* SrZnCr(PO₄)₂ (space group P-1, no. 2): r2SCAN+U average chromium spin moment with its induced spin polarisation included 4 μ_B
* Ni2VSn (space group C2/m): r2SCAN average vanadium spin moment with its induced spin polarisation included 1.77 μ_B
* K₃GdP₂ (space group Ibam, no. 72): r2SCAN+rVV10 average gadolinium spin moment with its induced spin polarisation included 7 μ_B
* NiGaBO4 (space group Cmcm): r2SCAN+U average nickel spin moment with its induced spin polarisation included 2 μ_B
* cesium tetrabromomanganate(II) (Cs₂MnBr₄) (space group Pnma, no. 62): r2SCAN+U+rVV10 average manganese spin moment with its induced spin polarisation included 5 μ_B
* CuIrTeO₆ (space group P-31c, no. 163): r2SCAN average copper spin moment with its induced spin polarisation included 0.88 μ_B, average iridium spin moment with its induced spin polarisation included 1.11 μ_B
* Ca3V2Cu2P4 (space group P-3m1): r2SCAN (remark: With all its spins parallel, the crystal lies 95 meV per spin above this order in r2SCAN, which is far less than in the model. So its spins don't follow the model, and none of these values can be relied on) average vanadium spin moment with its induced spin polarisation included 1.74 μ_B
* PbMnInCl₅ (space group C2/c, no. 15): r2SCAN+U+rVV10 average manganese spin moment with its induced spin polarisation included 5 μ_B
* VCr₄Mn₅ (space group P4/mmm, no. 123): r2SCAN (remark: may be wrong, to judge by measurements) average vanadium spin moment with its induced spin polarisation included 2.47 μ_B
* CoRhCuGe (space group F-43m): r2SCAN average cobalt spin moment with its induced spin polarisation included 1.2 μ_B
* Mg₂VO₄ (space group I4₁/amd, no. 141): r2SCAN+U average vanadium spin moment with its induced spin polarisation included 1 μ_B
* Al₂TiCl₈ (space group P2₁/c, no. 14): r2SCAN+U+rVV10 average titanium spin moment with its induced spin polarisation included 2 μ_B
* hodgkinsonite (Zn₂MnSiO₄(OH)₂): r2SCAN+U average manganese spin moment with its induced spin polarisation included 5 μ_B
* TiRhPtSn (space group I-4m2, no. 119): r2SCAN average titanium spin moment with its induced spin polarisation included 0.57 μ_B, average rhodium spin moment with its induced spin polarisation included 0.32 μ_B
* PbMn₂Br₆ (space group C2/m, no. 12): r2SCAN+U+rVV10 average manganese spin moment with its induced spin polarisation included 5 μ_B
* SrCu2O3 (space group Cmmm): r2SCAN average copper spin moment with its induced spin polarisation included 0.63 μ_B